Computed values

ωB97X-D3(BJ) run on the product complex of the gas-phase ligand exchange Ir(Me-amd)(CO)2 + AlH3 → IrH(CO)2 + AlH2(Me-amd), singlet; Me-amd: N,N'-dimethylacetamidinate finished: Ir–N separation for the bond that undergoes scission in the reaction = 2.07 Å, Mayer bond order (MBO) of the Ir–N bond cleaved during the reaction = 0.50, Al–H separation for the bond that undergoes scission in the reaction = 2.48 Å, Mayer bond order (MBO) of the Al–H bond cleaved during the reaction = 0.09, iridium–hydrogen distance for the bond that the reaction forms = 1.63 Å, Ir–H Mayer BO (bond made in the reaction) = 0.80